Calculated properties

| Crystal | Symmetry | System | Method | Result |
|---|---|---|---|---|
| h-BN | P6₃/mmc, #194 | +2% biaxial strain parallel to (0001), zero out-of-plane strain | rev-vdW-DF2 | frequency of the lowest Γ-point optical mode (negative values denote imaginary frequencies) 41.82 cm^-1 |
| NaNbS₃ | R3c, #161 | - | PBE | frequency of the lowest Γ-point optical mode (negative values denote imaginary frequencies) 49.18 cm^-1 |
| In2AlAs3 | Imm2 | - | PET-OMat-S (machine-learned potential) | frequency of the lowest Γ-point optical mode (negative values denote imaginary frequencies) 54.57 cm^-1 |
| MgCd₂S₃ | Cmc2₁, #36 | - | PBEsol | frequency of the lowest Γ-point optical mode (negative values denote imaginary frequencies) 39.61 cm^-1; average electronic part of the relative permittivity 5.362; directionally averaged long-wavelength refractive index 2.316 |
| Co2PF | R-3m | - | PET-OMAD-S (machine-learned potential) | frequency of the lowest Γ-point optical mode (negative values denote imaginary frequencies) -59.09 cm^-1 |
| β-Lu₂Si₂O₇ | - | - | PBE | frequency of the lowest Γ-point optical mode (negative values denote imaginary frequencies) 87.69 cm^-1 |
| AgBP2S6 | - | sheet | PBE | frequency of the lowest Γ-point optical mode (negative values denote imaginary frequencies) 39.21 cm^-1 |
| Al₂AsSb | P3m1, #156 | - | PET-OMAD-S+D3(BJ) (machine-learned potential) | frequency of the lowest Γ-point optical mode (negative values denote imaginary frequencies) 38.04 cm^-1 |